{"compound": "amorphous SiO_x (x = 1.5) in a supercell of composition Si₄₄O₆₆", "system": "reaction Si-Si + H2 → Si-H + H-Si of one molecule with one Si-Si bond, one site selected for a low-lying transition state, d(Si–Si) = 2.36 Å, attacked Si with 2 O and 2 Si neighbors, leaving Si with 2 O and 2 Si, ∠ at the latter = 97°, 115° and 117° from this bond", "method": "r2SCAN+rVV10", "remark": "the glass is a bond-switching model", "zero-point correction ΔE_ZPE for the intact molecule adjacent to the bond before reaction (vs. isolated molecule and pristine glass) [eV]": 0.14, "ΔZPE of reaction (vs. free molecule + bare glass) [eV]": 0.21}
{"compound": "initially bare InP(110), after adsorbing 2.7 N per nm²", "system": "1.47 nm² cell", "method": "HSE06//r2SCAN+rVV10", "remark": "a rebuilt layer, which a real surface needn't reach; r2SCAN+rVV10 missed its lab check on level shifts", "valence-band maximum (VBM) of the upper half-slab on the absolute vacuum scale [eV]": -5.31, "lowest unoccupied state in the upper half of the slab, referenced to the vacuum level [eV]": -3.45}